Formula & Symmetry & Functional & Result \\
\hline
CoPtNi & I4mm, no. 107 & EAM (force field) & Voigt–Reuss–Hill shear modulus 56.43 GPa; E_Hill 154.2 GPa; elastic stiffness coefficient c11 291.0 GPa; elastic stiffness coefficient c12 138.9 GPa; elastic stiffness coefficient c13 175.2 GPa; elastic stiffness coefficient c33 197.9 GPa \\
Al2InGa3AsN5 & P3, no. 143 & PET-MAD-S 1.6 (machine-learned potential) & Voigt–Reuss–Hill shear modulus 86.28 GPa; E_Hill 219.1 GPa; max. Γ phonon freq. (computed cell) 660.0 cm⁻¹; mixing energy relative to Al2InGa3As6 and Al2InGa3N6 in the P31m structure 136.9 meV/atom; Poisson's ratio (Voigt–Reuss–Hill average) 0.269; Vickers hardness (empirical model) 13.03 GPa \\
Al3NPAs & P3m1, no. 156 & PET-OMAD-S+D3(BJ) (machine-learned potential) & Voigt–Reuss–Hill shear modulus 37.22 GPa; E_Hill 99.09 GPa; elastic stiffness coefficient c11 138.1 GPa; elastic stiffness coefficient c12 71.78 GPa; elastic stiffness coefficient c13 65.08 GPa; elastic stiffness coefficient c33 212.5 GPa \\
In6P4SbAs & C222, no. 21 & GFN1-xTB (tight binding) & Voigt–Reuss–Hill shear modulus 15.79 GPa; E_Hill 43.63 GPa; max. Γ phonon freq. (computed cell) 339.8 cm⁻¹; Poisson's ratio (Voigt–Reuss–Hill average) 0.381; Vickers hardness (empirical model) 2.385 GPa; polycrystalline longitudinal elastic wave velocity vl 4.055 km/s \\